Simulation summary

formula & symmetry & system & method & remark & result \\
\hline
β-Ga$_2$O$_3$ & - & calcium at the gallium position paired with a vacant gallium site, charge -1, spin 1/2, on the Ga site with 4 O at a mean 1.84 Å and the Ga site with 6 O at a mean 2.00 Å, about C1 symmetry, nucleus: O with 1 O at 1.30 Å, 1 Ga at 2.18 Å and 1 Ca at 2.37 Å, with the most spin & r2SCAN on HSE06 geometries & in a test radical the isotropic part was over 25% off the all-electron value & ¹⁷O A$_{iso}$ -68.3 MHz; axial component of the ¹⁷O hyperfine tensor, (A∥ − A$_{iso}$)/2 -82.9 MHz \\
SiH2(NHtBu)2 adsorbed on hydroxylated bixbyite In2O3(111), with 3.4 bridging OH per nm² & - & coverage 0.56 per nm², reacted: split into SiC8H21N2 (on O) and H (on O), 1 Si-H bond opened & r2SCAN+rVV10 & not checked against measurements; electrons probably enter the slab's conduction band, so it's sensitive to the cell and method; other products may be lower & reactive adsorption energy from the gas (negative if exothermic) -2.14 eV \\
a free-standing (100) film of 6 cation layers cut from body-centred tetragonal (P42/mnm) AlN & - & indexed on a 5.3 × 5.3 × 3.1 Å cell, 2×1 cell, with 2 HF taken up on each face per 33 Å² cell & r2SCAN+rVV10 & not checked against measurements & layer-averaged bond length for cation layer 1 (layer 1 outermost, both faces averaged) 1.851 Å; layer-averaged bond length for cation layer 2 (layer 1 outermost, both faces averaged) 1.886 Å; layer-averaged bond length for cation layer 3 (layer 1 outermost, both faces averaged) 1.884 Å \\
hydrolysis of the Si–N bond in the silicon nitride cluster model Si(OH)$_3$-NHSiH$_3$ by water in aqueous solution & - & 4 further explicit waters, in pure water, associative path & ωB97M-V/SMD//B3LYP-D4 & this method missed its lab check & electronic energy of the entrance-channel complex relative to the separated-reactant asymptote -51.8 kJ/mol; electronic energy of the first transition state (Si-O bond formation) relative to the separated reactants 10.3 kJ/mol; electronic energy of intermediate 1 (adduct) referenced to the infinitely separated reactants 3.5 kJ/mol; ΔE(TS2, H transfer) relative to separated reactants 22.3 kJ/mol; E$_{elec}$ rel. to isolated reactants (2nd intermediate, adduct) 18.6 kJ/mol; relative electronic energy of TS3 (transfer of 2 H, separated reactants = 0) 23.2 kJ/mol \\
O$_3$ on TiN(111) covered by a full layer of F at the positions the next N atoms would take & - & coverage 1.08 per nm², intact & rev-vdW-DF2 & an idealized termination; at best metastable, as a reacted form is lower in r2SCAN+rVV10; a bond of the surface opens & shortest bond length between an O atom of the adsorbate and an Ti atom of the surface 2.04 Å \\
hydroxylated hexagonal La2O3(0001), with 10.0 OH per nm² & - & F atom (bonded to Mo, and to 2 La of the surface) of intact adsorbed MoF6, coverage 0.83 per nm² & r2SCAN on r2SCAN+rVV10 geometries & one of several forms of this termination; the surface is metastable, as it has a lower form; a bond of the surface opens & ground-state Bader charge of F -0.72 e \\
amorphous Si$_{52}$N$_{56}$H$_{16}$ (a model of Si-rich SiN:H at 13 at.% H concentration) & - & one NH3 molecule & transition-state theory on PBE0-D3(BJ) on r2SCAN+rVV10 geometries & not checked against measurements; the glass is a bond-switching model; may hold only below about 10^5 Pa; for the intact gas, which may also react with the glass; uncertain by an order of magnitude or more; a real film may be far more permeable; in some cells the gas only turns or shifts at the saddle, or a lower path may be missing, or the gas reacts beyond the saddle, or one of the path's saddles is unconfirmed, so the barrier may be too low & dilute-gas permeability at 25 °C (log10 of the value in mol/(m s Pa), median of 5 cells) -67.1 \\
solid Al(hfac)(Me)2 & - & molecular crystal, space group I41/a, 8 formula units per primitive cell, hypothetical packing copied from the In analogue, an ordered model of a disordered crystal & rev-vdW-DF2 & - & average aluminum–oxygen bond length 1.898 Å; average aluminum–carbon bond length 1.953 Å; closest approach of fluorine atoms in different molecules 2.72 Å; shortest intermolecular d(F···H) 2.56 Å; shortest intermolecular d(C···H) 2.92 Å; shortest intermolecular d(Al···F) 3.55 Å \\
an O vacancy holding one H in amorphous In-Sb oxide (In:Sb = 5:1) & - & charge -1, with H bonded to In at 1.74 Å, In at 1.88 Å, and 2.67 Å from the nearest O & DFT-r2SCAN & a learned potential made the glass; this method's wavenumbers just missed their lab check & highest harmonic vibrational frequency of H 1989 cm^-1; net atomic charge of H from Bader analysis -0.42 e \\
Al-on-Si substitution near the SiO$_2$/polar Al$_{0.25}$Ga$_{0.75}$N interfaces & - & 5.7 Å into the amorphous SiO2 from interface 2, the N face, (000-1), of Al0.25Ga0.75N against SiO2, at a site bonded to 4 O & DFT-HSE06 & one site in one model; this method missed its lab check & A$_{iso}$(17O) of the atom with the highest spin population, q = +2 -52.1 MHz \\
Si & - & antimony–vacancy pair, in its lowest form at each charge & DD-r2SCAN & the spin is unsure & transition level ε(0/−) measured from the VBM 0.74 eV; pressure coefficient of the (0/-1) transition level relative to the valence band maximum -27 meV/GPa; pressure coefficient of E$_C$ − ε(0/-1) 10 meV/GPa \\
lone Mg adatom at a square-microfaceted A step on Re(0001) & - & - & transition-state theory on r2SCAN+rVV10 & this method missed its lab check on barriers; only a scale, as the barrier is under 3 kT & terrace hopping rate per path at 100 °C 2.1e+11 s⁻¹; terrace hopping rate per path at 250 °C 4.4e+11 s⁻¹; terrace hopping rate per path at 400 °C 6.5e+11 s⁻¹ \\
migration of the H atom from a deeper site toward the Si-terminated (110) surface of Mo$_3$Si & - & 1.5 H atoms/nm², from its most stable site 2.15 to 4.3 Å deep to that up to 2.15 Å deep & r2SCAN+rVV10 on rescaled rev-vdW-DF2 geometries & not checked against measurements; not the effective barrier, as the route passes a lower minimum that would trap the atom & transition-state energy relative to the initial state, excluding zero-point energy 0.41 eV \\
polar o-HfO$_2$ co-doped on the cation sublattice with Si (3.12%) and Ce (3.12%) & - & stress-free, one quasi-random Hf30SiCeO64 cell, uniform polarization reversal with the polar and spacer layers swapping roles & DFT-r2SCAN & not checked against measurements & E$_{reversed}$ − E$_{initial}$ (dopants fixed in place) -0.1 meV per formula unit; P$_s$ along c (ΔP/2) 45.4 μC cm⁻² \\
ZrC & Fm-3m & Ir migration by the vacancy mechanism, on C's site, paired with a vacancy of C & PBEsol on r2SCAN geometries & not checked against measurements; activation energies built on it missed their lab check & barrier to long-range 3D migration 2.56 eV; maximum saddle-point energy of the dopant-moving jumps, with the lowest dopant–vacancy pair as zero 1.05 eV \\
ligand substitution in aqueous medium ([TaO(OH)$_3$(H$_2$O)$_2$] + C$_6$H$_{15}$NO$_3$ ⇄ [Ta(C$_6$H$_{12}$NO$_3$)(OH)$_2$] + 4 H$_2$O) & - & ligand, in any protonation state: triethanolamine & LC-ωPBE-D3(BJ)/SMD//B3LYP-D4 with no outer waters & not checked against measurements, and ωB97M-V/SMD's mean absolute error on binding constants is 9.3 log units & log K at 25 °C 17.5 \\
the reaction CHCCCH* → 2 CHC* on Rh(100) & - & - & harmonic transition-state theory on rev-vdW-DF2 & this method missed its lab check on barriers & log10(k$_f$/s⁻¹) at 200 °C 0.4; log10(k$_f$/s⁻¹) at 300 °C 2.7; log10(k$_f$/s⁻¹) at 400 °C 4.3; log10(k$_{rev}$/s⁻¹) at 300 °C, per site at unit coverages -0.6; log₁₀ of the surface reaction probability per collision from the gas phase at 300 °C 0.0 \\
amorphous In-Ga-Zn oxide (In:Ga:Zn = 1:3:6) & - & 12 O atoms (those within 4 Å of the defect) at an O vacancy (charge +2; the missing O was bonded to 1 Ga and 3 Zn; nearest metals Zn at 2.0 Å, Zn at 2.5 Å, Zn at 2.8 Å, Zn at 2.8 Å and Ga at 3.0 Å) & DFT-r2SCAN & not checked against measurements; a learned potential made the glass; includes a lasting rearrangement of the glass; without the cell's charged background, about 0.2 eV higher per unit of positive charge & mean initial-state ΔE$_B$(O 1s) relative to the same atoms with no defect 0.17 eV \\
Nb4N3 & I4/mmm & In migration by the interstitial mechanism & optB86b-vdW on r2SCAN geometries & not checked against measurements & migration barrier within the (001) plane 3.02 eV; upper bound on the migration barrier for three-dimensional diffusion 3.92 eV; highest saddle-point energy along the In diffusion path relative to bulk In 10.32 eV \\
V_Ge near the GeO$_2$/Ge(001) interface & - & 0.9 Å into the Ge from interface 1, at a site bonded to 2 Ge + 2 O & DFT-r2SCAN & one site in one model; one charge is only metastable; the defect moves or rebonds away from this site; includes a wider rearrangement of the stack; not converged with the cell's size; the same calculation in HSE06 missed its lab check & (0/-2) charge transition level above the Ge VBM 0.41 eV; (-2/-4) charge transition level above the Ge VBM 0.61 eV; (-3/-4) charge transition level above the Ge VBM 0.60 eV \\
amorphous SiO$_2$ slab bearing 4.1 OH per square nanometer of surface & - & band of the Si-O stretch of OH bonded to Si (the higher in wavenumber of 2 such; one mode per cell) at the reacting site before the step O-H* + O-HfI3* → (O)2HfI2* + HI (earlier: HfI4 binds at O-H and loses I as HI), 1.5 nm² cell & DFT-PBEsol & not checked against measurements; one small patch, and a learned potential made the glass; rough, from few k-points & in-plane infrared intensity I$_x$ + I$_y$ per cell 180 km/mol \\
an O vacancy with 2 N in place of 2 O beside it near the interface of amorphous HfO2 on amorphous In2O3 & - & 2.4 Å into the amorphous In2O3 from interface 1 & DFT-HSE06 & one site in one model; the defect moves or rebonds away from this site & spin-only total magnetic moment of the supercell, charge state +5 1 Bohr magnetons; largest Hirshfeld atomic magnetic moment, on N, in charge state +5 0.53 Bohr magnetons \\
monoclinic HfO$_2$ & P2$_1$/c & lanthanum at the hafnium position paired with tin at the hafnium position, charge 0, spin 1/2, about C1 symmetry, nucleus: Sn with 6 O at 2.00 to 2.13 Å, part of the defect, 2.79 Å from the atom with the most spin & r2SCAN on HSE06 geometries & - & spin-up minus spin-down electron count in the atom's Voronoi cell -0.004 electrons \\
clean Ta(110) surface & - & surface Ta atom (bonded to 10 Ta, and to Si and Cl of the adsorbate; 0.1 Å above the adsorbate-free surface's top heavy atom; Ta-Ta 2.78 to 3.52 Å, Ta-adsorbate Si 2.47 Å, Ta-adsorbate Cl 2.55 Å; one of 2 alike) beside reacted SiCl4 (split into ClSi (on Ta) and 3 × Cl (on Ta)), coverage 0.81 per nm² & RPBE ΔSCF on r2SCAN+rVV10 geometries & its lab check passed, but had no case like this; other products may be lower & BE(Ta 4f7/2) relative to the Fermi edge with single-line experimental calibration 21.87 eV; Ta 4f7/2 CLS relative to the substrate component 0.30 eV \\
a Si dangling bond (backed by three Si) with added H near the interface of HfO2/SiO2 on Si(001) & - & 0.7 Å into the Si from interface 4, the lower (001) face of Si against SiO2 & DFT-r2SCAN & one site in one model; a lower structure may be missing; the same calculation in HSE06 missed its lab check & ΔE$_{pass}$ (molecular H$_2$ reference, E$_F$ at Si midgap, negative if exothermic) -0.99 eV \\
cubic Sc2O3 & Ia-3 & Mg on Sc's site next to Mg on Sc's site, in its lowest form at each charge & DFT-r2SCAN & the pair may not be bound; not checked against measurements & minimum principal component of the elastic dipole tensor, charge state -2, Fermi level at the valence band maximum (positive for expansion) -1.8 eV; second-largest principal value of the elastic dipole tensor P$_{ij}$ at q = -2 with the Fermi level at the valence band edge (positive sign for expansion) -1.1 eV; P$_1$ in the -2 charge state for E$_F$ = E$_v$ (elastic dipole principal values ordered P$_1$ ≥ P$_2$ ≥ P$_3$, positive for dilatation of the crystal) -0.3 eV \\
ordered Hf$_{0.5}$Zr$_{0.5}$O$_2$ & Pc & lanthanum at the zirconium position paired with a vacant oxygen site, on the O site with 1 Hf + 2 Zr neighbours at a mean 2.11 Å, net spin 0 μB at charge +1 and 1 μB at charge 0 & HISS + one-dimensional multiphonon theory with HSE06 coupling & such values missed their lab check badly, and real capture can be far faster & direct multiphonon electron capture cross-section at 300 K, charge state +1 4.3e-15 cm² \\
Ga dangling bond with two As and one O back-bond near the Al$_2$O$_3$/Ga-terminated GaAs(001) interface & - & 0.8 Å into the GaAs from interface 1, the upper cation-terminated (001) face of GaAs against Al2O3, total charge 0, reaction: among the atoms of Ga-H + HF, a step that breaks Ga-H, Al-O, Al-O, O-Al and F-H and forms Ga-O, O-Al, O-Al, Al-F, Al-F, Al-O, Al-O and H-H & DFT-r2SCAN & one path at one site in one model; the start is hardly a minimum; not checked against measurements & E$_{rel}$ of the initial state (ref. charge-neutral passivated site alone and free HF) 0.78 eV \\
amorphous Ta2O5 with 4.7 OH per nm² & - & etch step *Ta + *OH + HF(g) + NH3(g) → *Ta-F + H2O(g) + NH3(g) (HF turning OH into H2O, with NH3 as the proton's relay), at a site with one Ta that starts bonded to O at 1.88, O at 1.89, O at 1.90, O at 1.91 and O at 2.05 Å, 1.27 nm² cell & r2SCAN+rVV10 & one patch of a glass that a learned potential made; the saddle covers only a later part of the step; the surface is metastable, as it has a lower form & zero-point correction to the activation barrier (from the start of the path) -0.09 eV; ΔE$_{ZPE}$ of the transition state vs. separated reactants 0.19 eV \\
the reaction Ni(tmeda)(C2H4)Cl* → Ni(tmeda)Cl* + C2H4* on Al-terminated NiAl(100) & - & tmeda: tetramethylethylenediamine & r2SCAN+rVV10//rev-vdW-DF2 & the same calculation in rev-vdW-DF2 missed its lab check; a bond is so stretched that an adsorbate may be little more than its pieces; an earlier saddle may be higher; further bonds break past the saddle & reaction barrier measured from the adsorbed reactant 0.11 eV \\
solid In2(C8H18As)2(Et)4 (C8H18As has SMILES CC(C)(C)[As-]C(C)(C)C) & - & molecular crystal, space group P2/c, 2 formula units per primitive cell & rev-vdW-DF2 & this method missed its lab check on differences between like compounds; melting and decomposition are ignored; this method overstates metal-organics' vapor pressures, on average over tenfold; this functional's sublimation energies depend on the pseudopotentials & log₁₀[p$_{vap}$(25 °C)/Pa] -8.1; log₁₀[p$_{vap}$(150 °C)/Pa] -0.2; log₁₀[p$_{vap}$(200 °C)/Pa] 1.8; log₁₀[p$_{vap}$(250 °C)/Pa] 3.4; subl. temp. (VP = 1 mmHg) 484 K \\
amorphous-phase La$_2$Si$_2$O$_7$ & - & one He atom, at one cell's lowest site, centred 2.96 Å from the nearest atom of the undisturbed glass, closest contact He to La 2.96 Å & PBE0-D3(BJ) on r2SCAN+rVV10 geometries & not checked against measurements; a learned potential made the glass & incorporation energy relative to the isolated gas species (negative if bound) -0.05 eV \\